Simulation summary

We ran r2SCAN+rVV10 on one CO2 molecule in reduced-density amorphous SiO₂ (most favorable site in one cell, center to nearest glass atom 2.85 Å before insertion, shortest contact after insertion 2.86 Å for C–O, no thermal motion) (remark: the glass is a bond-switching model) and found that its 7th highest harmonic normal-mode frequency of the gas species with the glass network fixed is 80 1/cm, its 8th highest harmonic normal-mode frequency of the gas species with the glass network fixed is 60 1/cm and its 9th highest harmonic normal-mode frequency of the gas species with the glass network fixed is 40 1/cm.